Calculated properties

1. Ruddlesden-Popper Sr2HfO4, (001) film at +2% biaxial strain, space group P42/ncm: LDA (remark: not checked against measurements) strain energy relative to the stress-free cell 63.1 meV per formula unit, mean in-plane stress (positive if tensile) 4.8 GPa
2. a-InGaO (In:Ga = 3:1), O atom (bonded to 4 In; 2.96 Å from the defect) at an O vacancy holding one H (charge +1; as H on metal; the missing O was bonded to 3 In; nearest metals In at 2.0 Å, In at 2.1 Å, In at 2.2 Å, In at 3.7 Å and In at 3.7 Å): HSE06 on r2SCAN geometries (remark: such values missed their lab check; a learned potential made the glass) quadrupole coupling C_Q of ¹⁷O 3.43 MHz
3. an O vacancy holding two H in amorphous In-Ga-Zn oxide (In:Ga:Zn = 3:1:1), mean over sites: HSE06 (relaxed in HSE06) + transition-state theory with r2SCAN prefactors (remark: a learned potential made the glass; not checked against measurements) log10 of the lowest-barrier hop's rate per second (charge 0, from two H on metals to one H on metal and a hydroxyl, at 100 °C) -3.2, log10 of the lowest-barrier hop's rate per second (charge 0, from two H on metals to one H on metal and a hydroxyl, at 250 °C) 1.5, log10 of the lowest-barrier hop's rate per second (charge 0, from two H on metals to one H on metal and a hydroxyl, at 400 °C) 4.2
4. hydroxylated (010) face of beta-Ga2O3 bearing 5.8 terminal and 5.8 bridging OH groups per square nanometer, surface Ga atom (bonded to 4 O, and to S of the adsorbate; 1.9 Å below the adsorbate-free surface's top heavy atom) beside the adsorbed product of the step OH* + EtSH → SEt* + H2O, 0.73 nm⁻² coverage: HSE06 ΔSCF on r2SCAN+rVV10 geometries (remark: its lab check passed, but had no case like this; its calibration, in a metal, may not carry over; the product may have lower forms) core-level Ga 2p3/2 binding energy (from the vacuum level of the adsorbate-free surface, calibrated to one measured line) 1122.65 eV
5. rutile TiO2 with 2 Al_Ti and 1 V_O per 16-f.u. cell, lowest-energy config. found, stress = 0, SG Cm: PBEsol (remark: not checked against measurements) lowest zone-center optical phonon (47-atom cell, no LO-TO splitting) 65 cm-1, highest zone-center optical phonon (47-atom cell, no LO-TO splitting) 883 cm-1
6. a-Al2O3 with OH coverage of 7.2 nm⁻², I atom (bonded to Si; accepting an H bond from O) of intact adsorbed SiH2I2, 0.90 nm⁻² coverage: r2SCAN ΔSCF on r2SCAN+rVV10 geometries (remark: its lab check passed, but had no case like this; one small patch, and a learned potential made the glass; the surface is metastable, as it has a lower form; partly dissociated, with a bond stretched by over 18%; a bond of the surface opens) core-level I 3d5/2 binding energy (from the vacuum level of the adsorbate-free surface, calibrated to one measured line) 625.45 eV
7. beta-trisilicon tetranitride (P63/m), Mn incorporated on the Si sublattice, charge 0, spin 3/2, about Cs symmetry, nucleus: Si with 4 N at 1.72 to 1.74 Å, 3.07 Å from the atom with the most spin: HSE06 net spin on the atom (in its Voronoi cell) 0.009 electrons, net s spin on the atom (in its PAW sphere) 0.001 electrons, net p spin on the atom (in its PAW sphere) 0.003 electrons, net d spin on the atom (in its PAW sphere) 0.002 electrons
8. Si(100)-(2×1) surface made up of H–Si–Si–NH2 dimers with all NH2 groups on one side of the row, band of the antisymmetric N-H stretch of NH2 bonded to Si (one mode per cell) at the reacting site after the step N-H* + SiMe3(NMe2) → N-SiMe3* + HNMe2, lateral cell size 1.2 nm²: r2SCAN+rVV10 (remark: the product may have lower forms) mean length of the stretching bonds 1.015 Å, Cartesian force constant between the bond's two atoms (along the bond) 40.9 eV/Å²